Simulation summary

fluorinated α-Al2O3(0001), with 15.3 F per nm², reaction AlCl2* + F* + SiCl4(g) → AlCl3* + SiFCl3(g) at a top Al atom (originally bonded to 3 O and 3 F), 1.37 nm² cell
functional: ωB97M-V//r²SCAN+rVV10
remark: not checked against measurements; a state may be metastable
ΔE_rxn for the ligand-uptake step: 0.81 eV

ScF3 (100) facet at its site of sixfold coordination, reaction ScCl* + F* + HCl(g) → ScCl2* + HF(g) at a top Sc atom (originally bonded to 6 F), A = 1.62 nm² per surface cell
functional: r²SCAN+rVV10
remark: not checked against measurements
ΔE_rxn for the ligand-uptake step: 0.04 eV

ZnF2 (110) surface, reaction Zn* + F* + HNMe2(g) → Zn(NMe2)* + HF(g) at a top Zn atom (originally bonded to 5 F), A = 1.65 nm² per surface cell
functional: rev-vdW-DF2//r²SCAN+rVV10
remark: not checked against measurements
ΔE_rxn for the ligand-uptake step: 0.90 eV

LaF3(0001), reaction La* + F* + HCOOH(g) → La(HCOO)* + HF(g) at a top La atom (originally bonded to 9 F), 1.33 nm² cell
functional: ωB97M-V//r²SCAN+rVV10
remark: not checked against measurements
ΔE_rxn for the ligand-uptake step: -0.06 eV

MgF2(110), reaction MgH* + F* + SiH4(g) → MgH2* + SiH3F(g) at a top Mg atom (originally bonded to 5 F), 1.58 nm² cell
functional: HSE06-D3(BJ)//r²SCAN+rVV10
remark: not checked against measurements; a state may be metastable
ΔE_rxn for the ligand-uptake step: 1.38 eV

ZnO(10-10) (wurtzite, P6_3mc, bare surface), reaction ZnCl2(CO)* + CO(g) → ZnCl2(CO)2* at a top Zn atom (originally bonded to 3 O), A = 1.34 nm² per surface cell
functional: rev-vdW-DF2//r²SCAN+rVV10
remark: not checked against measurements; a state may be metastable
ΔE_rxn for the ligand-uptake step: -0.26 eV

fluorinated bixbyite In2O3(111) with 3.4 F/nm², reaction In* + F* + H(Me2amd)(g) → In(Me2amd)* + HF(g) (Me2amd = N,N'-dimethylacetamidinate) at a top In atom (originally bonded to 3 O and 3 F), A = 1.78 nm² per surface cell
functional: ωB97M-V//r²SCAN+rVV10
remark: not checked against measurements; a state may be metastable
ΔE_rxn for the ligand-uptake step: 0.00 eV

surface site with coordination number 5 on α-AlF3(01-12), reaction AlH2* + F* + H2(g) → AlH3* + HF(g) at a top Al atom (originally bonded to 5 F), A = 1.92 nm² per surface cell
functional: ωB97M-V//r²SCAN+rVV10
remark: not checked against measurements
ΔE_rxn for the ligand-uptake step: 2.30 eV

a-SiO2 with 4.1 F/nm², reaction Si* + F* + H(Me2amd)(g) → Si(Me2amd)* + HF(g) (Me2amd = N,N'-dimethylacetamidinate) at a top Si atom (originally bonded to 3 O and 1 F), A = 1.45 nm² per surface cell
functional: ωB97M-V//r²SCAN+rVV10
remark: not checked against measurements; a state may be metastable; one patch of a glass that a learned potential made
ΔE_rxn for the ligand-uptake step: 0.43 eV

HfO2(-111) (monoclinic, fluorinated surface, 18.3 F/nm²), reaction Hf(CH3CN)* + CH3CN(g) → Hf(CH3CN)2* at a top Hf atom (originally bonded to already come out onto the surface, 6.3 Å from its site, and has 6 F), 1.31 nm² supercell with the surface rebuilt
functional: RPBE//r²SCAN+rVV10
remark: not checked against measurements; the surface has many rebuilt forms, and lower ones may exist; the surface is metastable, as it has a lower form
ΔE_rxn for the ligand-uptake step: -1.03 eV

MgCl2 (10-14) surface, reaction Mg(CH3)* + Cl* + CH4(g) → Mg(CH3)2* + HCl(g) at a top Mg atom (originally bonded to 5 Cl), A = 1.56 nm² per surface cell
functional: rev-vdW-DF2//r²SCAN+rVV10
remark: not checked against measurements
ΔE_rxn for the ligand-uptake step: 2.80 eV

non-crystalline AlOF, reaction Al(HCOO)* + F* + HCOOH(g) → Al(HCOO)2* + HF(g) at a top Al atom (originally bonded to 4 F and 2 O), 1.39 nm² supercell with the surface rebuilt
functional: rev-vdW-DF2//r²SCAN+rVV10
remark: not checked against measurements; a state may be metastable; one site of one small amorphous model
ΔE_rxn for the ligand-uptake step: 0.14 eV